According to PET-MAD-S 1.6 (machine-learned potential), trigonal CaCd2PSb (space group P3m1, no. 156) has a heat of formation of -0.62 eV/atom.
According to PBE, K2CuBiBr6 (space group Fm-3m) has a volume of 33.8 Å^3/atom.